Cd3HgS4 in P1, Bi substituting for S (site 8 of 8), 1 in 16; BEEF-vdW (remark: doubtful); net spin moment of the cell 0.335 μB; largest spin moment on one atom 0.081 μB
wurtzite magnesium selenide in P63mc, no. 186, C_Se center, 1 in 24; r2SCAN; net spin moment of the cell 2 μB
GaN5Sc2Y2 in R3m, no. 160, Pb_Sc center (site 2 of 2), 1 in 6; PBEsol (remark: doubtful); net spin moment of the cell 0.401 μB; largest spin moment on one atom 0.074 μB
trirutile O6Ta2V, Sb_Ta center, 1 in 8; r2SCAN (remark: not the ground state); net spin moment of the cell 10 μB; largest spin moment on one atom 2.006 μB
chalcopyrite silver aluminum telluride, Bi_Te center, 1 in 16; r2SCAN+D3(BJ)-ATM; net spin moment of the cell 1 μB; largest spin moment on one atom 0.257 μB
ordered HfS1.5Se0.5 in P3m1, no. 156, Ta_Hf center (site 4 of 4), 1 in 12; HSE06+D3(BJ) (remark: doubtful); net spin moment of the cell 0.500 μB; largest spin moment on one atom 0.209 μB
calcium orthovanadate in C2/m, no. 12, Pd_Ca center (site 1 of 2), 1 in 12; r2SCAN+rVV10; net spin moment of the cell 2 μB; largest spin moment on one atom 1.366 μB
Ag2AsBa2Sb in P-6m2, no. 187, Vac_As× center, 24-atom cell; MS-B86bl (remark: doubtful: the moment doesn't fit the electron count, so bands are partly filled on this k-mesh); net spin moment of the cell 0.554 μB; largest spin moment on one atom 0.020 μB
SiSe2 in P21/c, Ag substituting for Si (site 1 of 2), 6.25% Ag; PBEsol+D3; net spin moment of the cell 0.968 μB; largest spin moment on one atom 0.245 μB
L12 FePd3 in Pm-3m, V substituting for Fe, 1 in 8; PBEsol (remark: doubtful); net spin moment of the cell 31.41 μB
AgLa3S7Sn in P63, no. 173, Cl_S center (site 2 of 3), 1 in 14; r2SCAN+D3(BJ); net spin moment of the cell 1 μB; largest spin moment on one atom 0.199 μB
ordered Cd0.5Zn0.5Te in P1, no. 1, Mn_Zn center (site 3 of 4), 1 in 8; PBEsol; net spin moment of the cell 5 μB; largest spin moment on one atom 4.254 μB
ordered Hf0.25Zr0.75O2 in I-42m, no. 121, Ta_Zr center (site 2 of 2), 1 in 12; WC; net spin moment of the cell 0.908 μB; largest spin moment on one atom 0.619 μB
In5N6Sc in P3m1, no. 156, Vac_In× center (site 5 of 5), 36-atom cell; PBEsol+SOC; net spin moment of the cell 2.997 μB; largest spin moment on one atom 0.503 μB; largest orbital moment on one atom, in size 0.002 μB
Co8Ta3W in P3m1, no. 156, Vac_Co× center (site 3 of 4), 36-atom cell; r2SCAN (remark: doubtful); net spin moment of the cell 35.43 μB
YScN2 in C2/m, neutral Sc vacancy (site 1 of 2), 32-atom cell; r2SCAN (remark: doubtful: the moment doesn't fit the electron count, so bands are partly filled on this k-mesh); net spin moment of the cell 2.092 μB; largest spin moment on one atom 0.511 μB